First-principles data

| Compound | Symmetry | System | Method | Result |
|---|---|---|---|---|
| SnHfSi₂O₇ | C2 | B_Si, with 16.7% boron | PBEsol | calculated largest energy gap near the Fermi level 2.087 eV; calculated E_LUMO − E_HOMO 0.329 eV |
| KMg2Cd2As3 | R-3m | (11-20) surface, 8.8 Å film | HISS | calculated bandgap 1.82 eV |